{"formula": "dissociation of adsorbed CH3N into adsorbed CH3 and N on Cu(111)", "xc": "rev-vdW-DF2", "C-N distance in the transition state (breaking bond) [Å]": 2.21, "magnitude of the transition state's imaginary frequency (rigid slab) [cm-1]": 280, "net Bader charge on the adsorbate in the transition state [e]": -0.82, "zero-point correction to the forward barrier [eV]": -0.10}
{"formula": "elementary step CNH* + * → NH* + C* on Rh(111)", "xc": "rev-vdW-DF2", "C-N distance in the transition state (breaking bond) [Å]": 1.82, "magnitude of the transition state's imaginary frequency (rigid slab) [cm-1]": 354, "net Bader charge on the adsorbate in the transition state [e]": -0.71, "zero-point correction to the forward barrier [eV]": -0.01}
{"formula": "CH3NH* → CH3* + NH* on hex. MoSi2(10-11) (Si-term.)", "xc": "rev-vdW-DF2", "C-N distance in the transition state (breaking bond) [Å]": 2.25, "magnitude of the transition state's imaginary frequency (rigid slab) [cm-1]": 494, "net Bader charge on the adsorbate in the transition state [e]": -1.00, "zero-point correction to the forward barrier [eV]": -0.16}
{"formula": "the reaction CH3C(CH3)NCCH* → CH3C(CH3)N* + CHC* on Co/Si-terminated CoSi(100)", "xc": "rev-vdW-DF2", "remark": "the barrier may be too low, as DFT didn't follow the whole path", "C-N distance in the transition state (breaking bond) [Å]": 2.17, "magnitude of the transition state's imaginary frequency (rigid slab) [cm-1]": 50, "net Bader charge on the adsorbate in the transition state [e]": -2.02, "zero-point correction to the forward barrier [eV]": -0.09}